First-principles data

Q: What does DFT (PBEsol) give for the band of the antisymmetric deformation of CH3 bonded to N (mixed with the umbrella of CH3 bonded to N; 12 modes per cell) at the reacting site after the step Ge-H* + Hf(NMe2)4 → Ge-Hf(NMe2)3* + HNMe2 on hydrogen-terminated germanium (111) with one hydrogen atom on every surface atom (cell area 1.2 nm²) (remark: not checked against measurements; the product may have lower forms)?
A: The IR intensity per cell with the field normal to the surface is 24 km/mol.

Q: What does r2SCAN+rVV10 give for the band of the C-C stretch of CH bonded to two C and Hf (mixed with the bend of CH bonded to two C and Hf; C-C stretch of CH3 bonded to C; the 3rd highest in wavenumber of 3 such; one mode per cell) at the reacting site after the step Si-H* + Hf(MeCp)2Me(OMe) → Si-Hf(MeCp)2(OMe)* + CH4 on hydrogen-terminated silicon (100)-(2×1) with one hydrogen atom at each end of every dimer (cell area 1.2 nm²) (remark: not checked against measurements; the product may have lower forms)?
A: The IR intensity per cell with the field normal to the surface is 0.0 km/mol.

Task: estimate the r2SCAN+rVV10 result for the band of the O-H stretch of OH bonded to Al (one mode per cell) at the reacting site after the step O-H* + MoO2Cl2 → O-MoO2Cl* + HCl on (OH + H)/AlN(10$\bar{1}$0) at full coverage (one OH atop each surface Al, one H atop each surface N) (cell area 0.9 nm²) (remark: not checked against measurements; the product may have lower forms).
Answer: IR intensity per cell with the field normal to the surface 19 km/mol

Task: estimate the DFT (PBEsol) result for the band of the antisymmetric Hf-Cl stretch of Cl bonded to Hf (mixed with the symmetric Hf-N stretch of NH2 bonded to Hf and Si; one mode per cell) at the reacting site after the step N-H* + HfCl4 → N-HfCl3* + HCl on (101) surface of α-cristobalite SiO$_2$ with 4.9 NH$_2$ groups per nm² (cell area 1.6 nm²) (remark: not checked against measurements; one of several forms of this termination; the product may have lower forms; less sure, as it couples to atoms that were held; rough, from few k-points).
Answer: infrared band strength per cell, summed over the two in-plane axes 72 km/mol

Q: What does DFT (PBEsol) give for the band of the antisymmetric Hf-N stretch of N bonded to two C and Hf (mixed with the rock of CH3 bonded to N; one mode per cell) at the reacting site after the step N-H* + Hf(NMe2)4 → N-Hf(NMe2)3* + HNMe2 on (0001)-oriented β-Si$_3$N$_4$ with 6.0 NH$_2$ and 6.0 NH surface species per nm² (cell area 1.5 nm²) (remark: not checked against measurements; the product may have lower forms; less sure, as it couples to atoms that were held; rough, from few k-points)?
A: The infrared band strength per cell, summed over the two in-plane axes is 45 km/mol.

Task: estimate the r2SCAN+rVV10 result for the band of the antisymmetric deformation of CH3 bonded to Ga (2 modes per cell) at the reacting site after the step GaMe3 → GaMe2* + Me* on bare molybdenum (110) substrate (cell area 1.1 nm²) (remark: not checked against measurements; the product may have lower forms).
Answer: IR intensity per cell with the field normal to the surface 0.1 km/mol

Q: What does DFT (PBEsol) give for the band of the Si-N stretch of NH bonded to C and Si (mixed with the rock of SiH2 bonded to N and O; one mode per cell) at the reacting site before the step O-SiH2(NHtBu)* + H2O → O-SiH2(OH)* + tBuNH2 (earlier: SiH2(NHtBu)2 binds at O-H and loses NHtBu as tBuNH2) on amorphous InGaZnO$_4$ with 6.9 OH/nm² (cell area 1.2 nm²) (remark: not checked against measurements; one small patch, and a learned potential made the glass)?
A: The IR intensity per cell with the field normal to the surface is 3.9 km/mol.

Q: What does r2SCAN+rVV10 give for the band of the rock of CH3 bonded to three Ru (mixed with the torsion of CH3 bonded to three Ru; the higher in wavenumber of 2 such; one mode per cell) at the reacting site after the step SiMe3* → SiMe2* + Me* (earlier: SiMe3(NMe2) dissociates at its bond to NMe2) on bare ruthenium (0001) substrate (cell area 1.0 nm²) (remark: not checked against measurements; the product may have lower forms)?
A: The IR intensity per cell with the field normal to the surface is 0.0 km/mol.

Q: What does r2SCAN+rVV10 give for the band of the antisymmetric Rh-C stretch of C bonded to O and three Rh (mixed with the skeletal bend at C bonded to O and three Rh; one mode per cell) at the reacting site after the step Ni(CO)4 → Ni(CO)3* + CO* on bare rhodium (111) substrate (cell area 1.0 nm²) (remark: not checked against measurements; the product may have lower forms)?
A: The IR intensity per cell with the field normal to the surface is 0.0 km/mol.

Task: estimate the r2SCAN+rVV10 result for the band of the rock of CH3 bonded to Si (mixed with the bend of OH bonded to two Al; the highest in wavenumber of 3 such; 3 modes per cell) at the reacting site before the step O-SiMe3* + ZnEt2 → O-ZnEt* + SiMe3Et (earlier: SiMe3(NMe2) binds at O-H and loses NMe2 as HNMe2) on hydroxylated α-Al2O3(0001), with 15.3 bridging OH per nm² (1.4 nm² cell) (remark: not checked against measurements).
Answer: IR intensity per cell with the field normal to the surface 8.4 km/mol

Task: estimate the r2SCAN+rVV10 result for the band of the bend of GeH bonded to three Si (2 modes per cell) at the reacting site after the step O-H* + HfCl4 → O-HfCl3* + HCl on Si$_{0.5}$Ge$_{0.5}$(100) dimer row with OH on Si and H on Ge in every dimer, alternating side to side (cell area 1.2 nm²) (remark: not checked against measurements; one random arrangement of the alloy; the product may have lower forms).
Answer: IR intensity per cell with the field normal to the surface 0.9 km/mol

Task: estimate the r2SCAN+rVV10 result for the band of the Ir-C stretch of CH2 bonded to C and Ir (2 modes per cell) at the reacting site after the step ZnEt* → Zn* + Et* (earlier: ZnEt2 dissociates at its bond to Et) on bare Ir(111) (1.0 nm² cell) (remark: not checked against measurements; noisy force constants; the product may have lower forms).
Answer: IR intensity per cell with the field normal to the surface 0.2 km/mol